Simulation summary

DFT (r2SCAN) gives HfMo3Zr2C2N4 (Amm2) an electronic DOS in a window of about ±0.4 eV centered on the Fermi energy of 0.481 states/eV per atom and a largest normal-mode wavenumber at the simulation cell's Brillouin-zone center of 704.1 cm-1. vdW-DF-C09 gives Ir₁₀MoTa (C2/m, #12) an electronic DOS in a window of about ±0.4 eV centered on the Fermi energy of 0.682 states/eV per atom. HISS predicts that Ir₄LuLaB₄N₂ (Cmmm, #65) has an electronic DOS in a window of about ±0.4 eV centered on the Fermi energy of 0.094 states/eV per atom, a G_VRH of 110.3 GPa, a Young's modulus (Voigt–Reuss–Hill average) of 290.6 GPa, a largest normal-mode wavenumber at the simulation cell's Brillouin-zone center of 1163 cm-1, a ν_H of 0.318 and a longitudinal sound velocity v_l (polycrystalline) of 5.620 km s⁻¹. hybrid DFT (HSE06) gives ordered Ta₀.₅Nb₀.₅Co₂Al₃ (I4/mmm, #139) (lattice fixed to that of TaNbRh₄Al₆) an electronic DOS in a window of about ±0.4 eV centered on the Fermi energy of 0.395 states/eV per atom, a DOS spin polarization near E_F of -32.38 % and a maximum local spin moment of 1.264 μB. revTPSS gives Cu₂Ti₃AgPt₄ (Pmmm, #47) an electronic DOS in a window of about ±0.4 eV centered on the Fermi energy of 0.667 states/eV per atom. DFT (r2SCAN) gives Rh₃Co₂Ta₃ (Cmmm, #65) an electronic DOS in a window of about ±0.4 eV centered on the Fermi energy of 0.788 states/eV per atom, a largest normal-mode wavenumber at the simulation cell's Brillouin-zone center of 220.7 cm-1 and a formation energy referenced to the Cmmm phases of Ta₃Rh₅ and Ta₃Co₅ of 45.97 meV atom⁻¹. DFT (PBEsol) gives CuCoPrB₂ (F222, #22) an electronic DOS in a window of about ±0.4 eV centered on the Fermi energy of 1.643 states/eV per atom, a DOS spin polarization near E_F of 63.83 % and a maximum local spin moment of 1.867 μB. rev-vdW-DF2 gives Sn₃TiSe₈ (P2/m, #10) an electronic DOS in a window of about ±0.4 eV centered on the Fermi energy of 0.336 states/eV per atom. r2SCAN+SOC gives ZnPd₂Pt (Pmmm, #47) an electronic DOS in a window of about ±0.4 eV centered on the Fermi energy of 0.788 states/eV per atom. DFT (PBEsol) gives ScY₃S₄ (Pm3̄m, #221) an electronic DOS in a window of about ±0.4 eV centered on the Fermi energy of 0.467 states/eV per atom, a G_VRH of 48.84 GPa, a Young's modulus (Voigt–Reuss–Hill average) of 126.8 GPa, a largest normal-mode wavenumber at the simulation cell's Brillouin-zone center of 319.0 cm-1, a formation energy referenced to the Fm3̄m phases of YS and ScS of 26.95 meV atom⁻¹ and a ν_H of 0.297. hybrid DFT (HSE06) predicts that Ti2Ta4CN5 (P3m1) has an electronic DOS in a window of about ±0.4 eV centered on the Fermi energy of 0.201 states/eV per atom, a DOS spin polarization near E_F of 26.44 % and a maximum local spin moment of 0.583 μB. DFT (r2SCAN) gives Rh2CdIn3 (Fmmm) an electronic DOS in a window of about ±0.4 eV centered on the Fermi energy of 0.408 states/eV per atom and a largest normal-mode wavenumber at the simulation cell's Brillouin-zone center of 232.6 cm-1. DFT (PBEsol) predicts that Ga₃Sc₄Si₅ (Cm, #8) has an electronic DOS in a window of about ±0.4 eV centered on the Fermi energy of 0.473 states/eV per atom, a G_VRH of 58.72 GPa, a Young's modulus (Voigt–Reuss–Hill average) of 144.9 GPa, a largest normal-mode wavenumber at the simulation cell's Brillouin-zone center of 350.1 cm-1, a ν_H of 0.234 and a longitudinal sound velocity v_l (polycrystalline) of 6.211 km s⁻¹. LDA+U predicts that Ag₄Mg₂EuSr₅ (I4/mmm, #139) has an electronic DOS in a window of about ±0.4 eV centered on the Fermi energy of 0.766 states/eV per atom, a DOS spin polarization near E_F of 0.35 % and a maximum local spin moment of 6.775 μB. DFT (r2SCAN) gives Ti3RhCo2 (P4/mmm) an electronic DOS in a window of about ±0.4 eV centered on the Fermi energy of 0.791 states/eV per atom and a DOS spin polarization near E_F of 44.17 %. optB86b-vdW gives AgGa₅S₈ (F4̄3m, #216) (lattice fixed to that of Sc₅AgS₈) an electronic DOS in a window of about ±0.4 eV centered on the Fermi energy of 0.304 states/eV per atom.